Formula, Space group, Case, Theory, Result
Pd3In, "Pm-3m, cubic", "ε_[110] = -1.6%, uniaxial", DFT-r2SCAN, "electronic density of states near the Fermi level (within about 0.2 eV) 0.720 states/eV per atom; mean carrier speed at the Fermi energy 3.934 10⁵ m/s; energy difference ΔE with respect to the unstrained lattice 1.403 meV atom⁻¹; uniaxial stress (+ tensile, − compressive) -1.966 GPa"
Ta2NbAsP2, "Amm2, orthorhombic", -, HSE12s, theoretical VBM–CBM gap 0.00 eV